DFT results

Q: What does r2SCAN give for Ni2Ba6S7O [C2, #5]?
A: The calculated bandgap energy is 0.55 eV.